compound & system & theory & remark & ⁶⁷Zn C_Q [MHz] & quadrupolar asymmetry parameter η$_Q$ \\
\hline
low-density amorphous InGaZnO$_4$ (4.75 g/cm³) & Zn atom (bonded to 4 O; 3.85 Å from the defect) at an O vacancy holding one H (charge -1; as H on metal; the missing O was bonded to 2 In and 1 Ga; nearest metals Ga at 1.6 Å, In at 2.3 Å, Ga at 3.3 Å, In at 3.6 Å and In at 3.7 Å) & r²SCAN & such values missed their lab check; a learned potential made the glass; metals trap two of the electrons, and in HSE06 such forms are almost never as stable as charge +1 & -15.9 & 0.02 \\
amorphous In-Ga-Zn-O (In:Ga:Zn = 1:3:6) & Zn atom (neighbours O at 1.89, 1.90 and 1.98 Å; nearest metal Ga at 2.71 Å; 2.4 Å from the defect) at an O vacancy (charge +2; the missing O was bonded to 1 Ga and 3 Zn; nearest metals Zn at 1.9 Å, Zn at 2.4 Å, Ga at 2.8 Å, Zn at 3.0 Å and Zn at 3.1 Å) & HSE06 on r2SCAN geometries & such values missed their lab check; a learned potential made the glass & 48.2 & 0.49 \\
a-In-Zn-O (cation ratio In:Zn = 1:3) & Zn atom (bonded to 4 O; 3.82 Å from the defect) at an O vacancy holding one H (charge +1; as H on metal; the missing O was bonded to 1 In and 3 Zn; nearest metals Zn at 1.7 Å, In at 2.1 Å, Zn at 2.2 Å, Zn at 2.5 Å and Zn at 3.1 Å) & r²SCAN & such values missed their lab check; a learned potential made the glass & -24.4 & 0.35 \\